GaAlAs$_2$ (space group #11) by r²SCAN → D$_{calc}$ 4.377 g cm⁻³, average nearest-neighbor distance 2.463 Å, unit-cell edge length a 6.957 Å, unit cell dimension b 4.020 Å, c-axis length 7.080 Å, angle between the a and c axes of the conventional cell 109.1 deg
CaNiSn$_3$ (space group #107) by HSE → formation enthalpy -0.37 eV per atom